Simulation summary

interstitial C near the interface of nitrided SiO2 on 4H-SiC(11-20), 0.1 Å into the amorphous SiO2 from interface 2, bonded to 1 H + 1 N + 1 Si at charge +2, bonded to 1 O + 2 Si at charge -2 by HSE06 (remark: one site in one model; the defect moves or rebonds away from this site; this method missed its lab check) → C-13 Fermi-contact coupling constant of the atom with the highest spin density, charge state +1 19.4 MHz
initially bare Si0.5Ge0.5(100), with buckled dimers (p(2×2)), after adsorbing 3.3 Cl per nm², removal of one surface atom as GeCl4(g), 1.23 nm² cell by RPBE//r2SCAN+rVV10 (remark: not checked against measurements; an upper bound; one random arrangement of the alloy) → E_rem, lowest value among the sites found, any ligands sourced from the surface 5.22 eV
galena (PbS), Mo_i by HSE06 (remark: a lower state may be missing; spin-orbit coupling matters here, and is left out; less sure for a partly filled d or f shell; a charge may not be stable; this method missed its lab check) → trap level Et − Ev (+3/+2) 0.67 eV, trap depth Ec − Et (+3/+2) 0.14 eV, trap level Et − Ev (+2/+1) 0.73 eV, trap depth Ec − Et (+2/+1) 0.07 eV
dissociation of SiH3Cl* into SiH3* and Cl* on the Si-terminated NiSi2(111) surface precovered with 15.6 Si atoms/nm², 1.15 nm² cell by optB88-vdW//rev-vdW-DF2 (remark: the same calculation in rev-vdW-DF2 missed its lab check on clean surfaces' barriers) → energy barrier for the surface reaction from the adsorbed initial state 0.75 eV, ETS relative to the gas-phase reactant 0.43 eV, difference in gas-referenced transition-state energy between the covered and clean surfaces (covered − clean) 0.18 eV
amorphous In-Ga-Zn oxide (In:Ga:Zn = 2:3:1), In atom (neighbours O at 2.07, 2.08, 2.11, 2.14 and 2.19 Å; nearest metal Ga at 3.14 Å; 5.97 Å from the defect) at an O vacancy with one H 6.0 Å away (charge 0; as H on metal; the missing O was bonded to 1 In and 2 Ga; the metals nearest to the vacant site are In at 2.0 Å, Zn at 2.2 Å, Ga at 2.5 Å, Ga at 3.0 Å and In at 3.1 Å) by HSE06 on r2SCAN geometries (remark: not checked against measurements; a learned potential made the glass; this method's Ga and In couplings were 30 to 70% too small in two measured radicals; the isotropic part lacks core polarization; this form is never the stable one in HSE06) → ¹¹⁵In isotropic hyperfine coupling constant 30.4 MHz, ¹¹⁵In hyperfine coupling tensor principal component (smallest in magnitude) 29.4 MHz, ¹¹⁵In A-tensor principal value (middle by absolute value) 30.3 MHz, strongest principal hyperfine coupling to the indium-115 nucleus 31.4 MHz
monoclinic HfO2, N_O–In_Hf, charge +3, spin 1/2, on the O site with 3 Hf at a mean 2.08 Å, about C1 symmetry, nucleus: N with 2 O at 1.34 to 1.37 Å and 2 Hf at 2.43 to 2.58 Å, part of the defect and with the most spin by r2SCAN on HSE06 geometries → e²Qq/h (¹⁴N) 4.98 MHz, Voronoi atomic spin population ρ 0.641 electrons
gaseous B(NMe3), name: (trimethylamine)boron by G0W0@ωB97X-D3(BJ)//ωB97X-D3(BJ) (remark: not checked against measurements) → electron binding energy of occupied level 1, numbered downward from the highest with degenerate levels taken together 5.5 eV, electron binding energy of occupied level 2, numbered downward from the highest with degenerate levels taken together 7.6 eV, electron binding energy of occupied level 3, numbered downward from the highest with degenerate levels taken together 8.6 eV, electron binding energy of occupied level 4, numbered downward from the highest with degenerate levels taken together 13.2 eV, electron binding energy of occupied level 5, numbered downward from the highest with degenerate levels taken together 13.5 eV, electron binding energy of occupied level 6, numbered downward from the highest with degenerate levels taken together 14.1 eV
amorphous Ga-Zn-O with Ga:Zn = 1:1, Zn atom (bonded to 4 O; to 5 O without the defect; 2.75 Å from the defect) at an O vacancy (charge +2; the missing O was bonded to 1 Ga and 3 Zn; nearest metals Ga at 2.1 Å, Zn at 2.7 Å, Zn at 2.8 Å, Zn at 2.9 Å and Ga at 3.2 Å) by LAK on r2SCAN geometries (remark: such values missed their lab check; a learned potential made the glass; includes a lasting rearrangement of the glass) → zinc-67 quadrupolar coupling C_Q 15.6 MHz